Calculations on the (10-10) surface of Ti2Rh3Cu (P-3m1) (11.1 Å film) with r²SCAN yield a surface energy σ of 2.43 J/m^2. With r²SCAN+D4, we obtain for LaBiO4 (P2_1/c, monoclinic) a heat of formation of -2.23 eV/atom. With vdW-DF3-opt2, we obtain for Ca10N4SeS3 (P1, triclinic) an electron effective mass of 0.33 mₑ. Calculations on the (100) face of Au4Cu3 (I4/mmm, tetragonal) (film thickness 4.4 Å) with r²SCAN+SOC (remark: doubtful) yield a DOS within ~0.2 eV of EF of 0.360 states/eV per atom. Calculations on a neutral vacancy on the Ag sublattice (VAg) (11-fold site) in La4Au2Ag3 (P-3m1, trigonal) (36-atom host supercell) with AM05 yield a DOS within ~0.4 eV of EF of 0.774 states/eV per atom. With r²SCAN+D3(BJ), we obtain for a Ti substitutional on Hf (TiHf) in ScHfTe4 (P2/m, monoclinic) (1/4 substitution) a substitution energy E_sub of 0.58 eV. With optB88-vdW, we obtain for the (110) surface of W5Mo (C2/m) (6.0 Å film) a computed band gap of 0.00 eV. With r²SCAN+D3(BJ), we obtain for a Mg substitutional on Li (MgLi) in LiN3 (C2/m, monoclinic) (1/12 substitution) (remark: doubtful: the moment doesn't fit the electron count, so bands are partly filled on this k-mesh) a total spin magnetic moment of the cell of 0.875 μB and a largest atomic spin magnetic moment of 0.040 μB. Calculations on S substituting for Cl in GdOCl (P4/nmm) (1 in 8) with HSE yield a computed largest spacing between adjacent energy levels near the Fermi level of 3.651 eV, a computed energy gap between occupied and unoccupied states of 1.725 eV, a total spin magnetic moment of the cell of 57 μB and a largest atomic spin magnetic moment of 6.934 μB. Calculations on Sb substituting for Si in Ba3SiO5 (P-43m) (1 in 4) with DD-r²SCANH yield a computed energy gap between occupied and unoccupied states of 2.568 eV, a total spin magnetic moment of the cell of 1 μB and a largest atomic spin magnetic moment of 0.156 μB. With HSE, we obtain for the (100) surface of EuGa2Al2 (I4/mmm) (8.4 Å film) (remark: doubtful) a DOS within ~0.2 eV of EF of 0.210 states/eV per atom. Calculations on LaSb (P4/mmm, tetragonal) with HSE yield a computed band gap of 0.00 eV. Measurements on LaSb (NaCl type, Fm-3m) find a band gap of 0 eV (a metal, no gap). With HISS, we obtain for PdIn (C2/m, monoclinic) a computed band gap of 0.00 eV. In the lab, PdIn (B2, Pm-3m) shows a band gap of 0 eV (a metal, no gap). With BEEF-vdW, we obtain for Pd substituting for Ag in AgInGa5 (P4/mmm) (1 in 8) a DOS within ~0.4 eV of EF of 0.375 states/eV per atom. Calculations on a Mn substitutional on Si (MnSi) in Nb3Si2 (P4/mbm, tetragonal) (1/12 substitution) with PET-OMat-S (machine-learned potential) yield a substitution energy E_sub of 1.69 eV. Calculations on PbGe2Si5 (Fmm2, orthorhombic) with HSE yield a computed band gap of 0.78 eV. With HSE12s, we obtain for Zr10ZnCdPb6 (P-31m, trigonal) a computed band gap of 0.00 eV. Calculations on Cl substituting for B in NbB2 (P-3m1) (1 in 36) with HSE yield a DOS within ~0.4 eV of EF of 0.281 states/eV per atom. With HSE06@PBE, we obtain for an atomically thin sheet of In3GaSe2S2 (Pm, monoclinic) (2-layer stack) a computed band gap of 1.92 eV. With MGGAC, we obtain for Rb4NaAgLi2Te4 (I-42m, tetragonal) (remark: doubtful) an orientationally averaged effective hole mass (harmonic average) of 0.977 mₑ. Calculations on the (100) face of Sr2Pd4As3 (I-4m2, tetragonal) (film thickness 4.3 Å) with LDA yield a vacuum work function of 3.67 eV. Calculations on a neutral Ga vacancy (10-fold site) in V5Ga3 (Fmmm) (32-atom cell, V-rich) with PET-MAD-S 1.6 (machine-learned potential) yield an E_f of 3.03 eV. With PET-OMAD-S (machine-learned potential), we obtain for SrCaCu2O4 (I4/mmm, tetragonal) a bulk elastic modulus of 128 GPa. Calculations on Ca3NbVO8 (Cm, monoclinic) with LDA (remark: doubtful: it includes the strain energy of another functional's geometry) yield a heat of formation of -3.16 eV/atom. Calculations on B2NP (Pmc2_1, orthorhombic) with PBEsol+D3(BJ) (remark: doubtful: it includes the strain energy of another functional's geometry) yield a heat of formation of -0.48 eV/atom. Calculations on a neutral vacancy on the In sublattice (VIn) (site 2 of 4) in In4Ga2Se5S (P3m1, trigonal) (36-atom host supercell) with r²SCAN+D3(BJ)-ATM yield a total spin magnetic moment of the cell of 0.998 μB and a largest atomic spin magnetic moment of 0.204 μB. Calculations on a N substitutional on O (NO) (3-fold site) in ordered Hf0.75Ti0.25O2 (P-43m, cubic) (1/16 substitution) with TM yield a total spin magnetic moment of the cell of 1 μB and a largest atomic spin magnetic moment of 0.491 μB. Calculations on the (110) face of Y2V2O7 (C2/m, monoclinic) (film thickness 5.3 Å) with r²SCAN yield a VBM depth below vacuum of 3.46 eV. With r²SCAN+D4, we obtain for the (110) face of Sr2Ca (I4/mmm, tetragonal) (film thickness 8.7 Å) a DOS within ~0.2 eV of EF of 1.207 states/eV per atom. With PET-OMat-S (machine-learned potential), we obtain for the (11-20) face of Pb4SSe2Te (R3m, rhombohedral) (film thickness 6.5 Å) a surface energy σ of 0.40 J/m^2. Calculations on the (010) face of Au2Cu (Pnma, orthorhombic) (film thickness 4.0 Å) with WC (remark: doubtful) yield a DOS within ~0.2 eV of EF of 0.317 states/eV per atom. With GGA-PBEsol, we obtain for Ni3AuC (R-3m, rhombohedral) an average volume per atom of 10.9 Å³ per atom.